aminated monoclinic HfO2(001), with 3.8 bridging NH2 and 3.8 bridging OH per nm², reaction N-H* + HfCl4 → N-HfCl3* + HCl at a full inhibitor layer of butanethiol (bound by BuSH + NH2* → C4H9S* + NH3; 3.8 per nm²), less one molecule per cell,, 1.06 nm² cell by HSE06-D3(BJ)//r2SCAN+rVV10 (remark: not checked against measurements; an unconfirmed saddle; the slab has a lower form) => TS energy relative to separated reactants -0.18 eV, reaction barrier from the adsorbed state 2.26 eV, transition-state destabilization by the inhibitor (positive if raised), inhibited minus uninhibited surface at their respective best sites 1.00 eV
clean ruthenium (0001) surface, reaction Hf(MeCp)2Me2 → Hf(MeCp)Me2* + MeCp* (Hf(MeCp)2Me2 = dimethylbis(methylcyclopentadienyl)hafnium) at a full inhibitor layer of butanethiol (bound by BuSH → C4H9S* + ½ H2; 5.7 per nm²), less one molecule per cell,, cell footprint 1.57 nm² by optB88-vdW//r2SCAN+rVV10 (remark: not checked against measurements; from a constrained structure, not a true saddle) => TS energy relative to separated reactants 5.07 eV, reaction barrier from the adsorbed state 6.01 eV, transition-state destabilization by the inhibitor (positive if raised), inhibited minus uninhibited surface at their respective best sites 7.10 eV